| formula | case | functional | remark | per-cell infrared absorption intensity for light polarized normal to the surface [km/mol] |
|---|---|---|---|---|
| hydroxylated monoclinic HfO2(-111) with terminal and bridging OH densities of 2.3 and 2.3 nm⁻² respectively | band of the O-H stretch of OH bonded to two Hf (one mode per cell) at the reacting site before the step O-HfCl3* + H2O → O-HfCl2(OH)* + HCl (earlier: HfCl4 binds at O-H and loses Cl as HCl), cell area 1.3 nm² | PBEsol | not checked against measurements | 0.3 |
| SiO2 (amorphous, surface OH: 4.1 nm⁻²) | band of the bend of OH bonded to Hf and Si (mixed with the Si-O stretch of O bonded to Hf and Si; the higher in wavenumber of 2 such; one mode per cell) at the reacting site before the step O-H* + (O)2HfCl2* → (O)3HfCl* + HCl (earlier: HfCl4 binds at O-H and loses Cl as HCl, then the grafted group loses Cl as HCl to another O-H), cell area 1.5 nm² | r²SCAN+rVV10 | not checked against measurements; one small patch, and a learned potential made the glass | 80 |